A surface Ti atom (bonded to 5 O, and to O of the adsorbate; 2.7 Å below the adsorbate-free surface's top heavy atom; one of 2 alike) beside intact adsorbed RuO4 on chlorinated rutile TiO2(110), with 2.6 terminal Cl and 2.6 bridging Cl per nm² (coverage 0.87 per nm²) was studied in r2SCAN on r2SCAN+rVV10 geometries (remark: less sure, as electrons probably drifted into a level that the hole pulls down), where its Ti Bader charge (core-hole state, incl. hole charge) equals 2.09 e.